Simulation summary

[PBEsol+D3(BJ)] ordered Ga0.6Al0.4P0.2As0.8 in P1, no. 1, neutral Al on the As site (Al(As)) (site 4 of 4), 30-atom host supercell: max. atomic spin moment ms = 0.000 μB
[HLE16] Ba2LaFeO6 in Fm-3m (remark: not the ground state): max. atomic spin moment ms = 2.994 μB
[DFT (PBEsol)] laurionite-type BaHOI, Y substitutional on Ba (Y(Ba)), 1/8 substitution (remark: doubtful: differences from other cells or methods may come from unequal k-meshes, smearings or other settings): max. atomic spin moment ms = 0.172 μB
[HISS] Cu2MnSbS4 in I-42m: max. atomic spin moment ms = 4.389 μB
[DFT (PBEsol)] KH2N in P21212, no. 18, neutral H vacancy defect (Vac(H)), 32-atom host supercell (remark: doubtful: the result may have an error that comes from the set-up or the analysis): max. atomic spin moment ms = 0.277 μB
[rVV10] CrSeBr in Pmmn, sheet, 1 layer: max. atomic spin moment ms = 2.960 μB, magnetocrystalline anisotropy energy E_MCA (positive favors an easy axis) = -0.032 meV atom⁻¹, MAE per unit area of the film (positive for easy axis) = -0.169 mJ/m², orbital moment of the most magnetic element = 0.001 μB
[DFT (PBEsol)] MnCr2O8, sheet: max. atomic spin moment ms = 2.312 μB
[HSE12s] InZnMoF6 in P312, no. 149: max. atomic spin moment ms = 2.643 μB
[WC] CuAg3F8 in R-3m, no. 166 (remark: doubtful: the run may have ended in a false, metastable or unconverged electronic or spin state): max. atomic spin moment ms = 0.000 μB
[OFR2] Ni2ZnBa3O6 in C2, no. 5: max. atomic spin moment ms = 1.478 μB
[DFT (PBEsol)] RuEu2H6(110) in Fm-3m, no. 225, d_slab = 5.2 Å: max. atomic spin moment ms = 6.703 μB
[DFT-LDA] K2CdSn in Cmcm, neutral Sn vacancy, 32-atom cell: max. atomic spin moment ms = 0.000 μB
[HISS] Ni2Co3Ir(11-20) in P3m1, no. 156, d_slab = 3.8 Å (remark: doubtful: the run may have ended in a false, metastable or unconverged electronic or spin state): max. atomic spin moment ms = 2.311 μB
[r2SCAN+D3(BJ)] BaCuO6I in P312: max. atomic spin moment ms = 1.011 μB
[DD-r2SCANH] ordered Mg0.4Cd0.6S0.8Te0.2 in I-4m2, no. 119, Au substitutional on Cd (Au(Cd)) (next to 4 S), 1/15 substitution: max. atomic spin moment ms = 0.141 μB
[DFT (r2SCAN)] wolframite NbInO4, Mo substitutional on In (Mo(In)), 1/4 substitution (remark: doubtful): max. atomic spin moment ms = 1.869 μB